ωB97M-V/SMD//B3LYP-D4 run on the aqueous cleavage of the Si-C bond of Si(CH2SiH3)(OH)2-CH2SiH3 (a cluster model of SiC or SiCO) by F⁻, 3 further explicit waters, etchant at 1 mol/L, associative path (remark: this method missed its lab check) finished: Gibbs energy barrier at 25 °C (largest rise from the reactants or any minimum reached first) = 141.9 kJ/mol, log10 of the Eyring rate per bond in s⁻¹ (25 °C, 1 mol/L of etchant) = -12.1, log10 of the second-order Eyring rate constant per bond in L mol⁻¹ s⁻¹ (25 °C, dilute limit) = -12.1
LAK on r²SCAN geometries run on Ga₂O₃ with an amorphous structure, H atom (nearest O at 0.988 and 2.83 Å; its O has Ga at 1.93 Å (which has 4 O), Ga at 1.94 Å (4 O)) at an O vacancy holding two H (charge +1; as one H on metal and a hydroxyl; the missing O was bonded to 3 Ga; nearest metals Ga at 1.9 Å, Ga at 1.9 Å, Ga at 2.5 Å, Ga at 3.3 Å and Ga at 3.5 Å) (remark: a learned potential made the glass; this form is never the stable one in HSE06) finished: net s spin on the atom (in its PAW sphere) = -0.002 electrons
PBE0-D3(BJ) run on gaseous MoO(NEtMe)4 finished: dipole moment = 2.51 D, HOMO energy = -5.53 eV, calculated HOMO-LUMO gap = 3.91 eV, zero-point energy = 1171.5 kJ/mol, standard entropy at 298 K = 698 J/(mol K), harmonic wavenumber of the strongest infrared band = 2979 cm-1
r²SCAN run on Si3Ge (P-4m2) with As on 12.5% of the Ge sites (1.5×10²¹ cm⁻³), ordered alloy, periodic array of neutral dopants, at the undoped r2SCAN lattice, no spin-orbit coupling (remark: not checked against measurements) finished: shift of the valence band edge on doping (aligned at the host's cores) = -0.108 eV, spectral weight kept by the valence band edge = 98 %, share of the valence band edge on As = 2.8 %, shift of the conduction band edge on doping (aligned at the host's cores) = -0.207 eV, spectral weight kept by the conduction band edge = 91 %, share of the conduction band edge on As = 9.7 %
r²SCAN run on MoC (molybdenum carbide) (space group P6̄m2), migration of the H interstitial (remark: not checked against measurements; the barrier along one axis is at rougher settings; one hop wasn't confirmed by a DFT saddle, so a barrier may be higher) finished: migration barrier for diffusion along [001] (without zero-point energy) = 0.51 eV, migration barrier for diffusion along [001] (with zero-point energy) = 0.41 eV
r²SCAN+rVV10//rev-vdW-DF2 run on reaction Rh(EtCp)(CO)2* → Rh(CO)2* + (EtCp)* on Rh(111) (remark: the same calculation in rev-vdW-DF2 missed its lab check; it probably has a faster way to split; DFT didn't follow the whole path; the slab's lower magnetic state isn't used) finished: activation barrier from the adsorbed reactant = 0.23 eV, energy of the transition state relative to the gas-phase reactant = -3.66 eV
binary-encounter-Bethe (BEB) theory on Hartree-Fock orbitals with an ωB97M-V threshold run on gaseous ZrCl4(OMe2), name: tetrachloro(dimethyl ether)zirconium (remark: not checked against measurements; Hartree-Fock's electronic state may differ from DFT's) finished: electron-impact ionization rate coefficient (Maxwellian electrons, kT = 2 eV) = 3.1e-16 m³/s, electron-impact ionization rate coefficient (Maxwellian electrons, kT = 3 eV) = 3.3e-15 m³/s, electron-impact ionization rate coefficient (Maxwellian electrons, kT = 5 eV) = 2.5e-14 m³/s, electron-impact ionization rate coefficient (Maxwellian electrons, kT = 10 eV) = 1.4e-13 m³/s
PBEsol on rescaled r²SCAN geometries run on Cu (space group Fm-3m), H-P pair (interstitial H and P on Cu's site), 108-site supercell, 4.01 Å apart, sharing 1 host neighbour, H beside 6 Cu (remark: not checked against measurements) finished: binding energy (positive if they attract) = -0.018 eV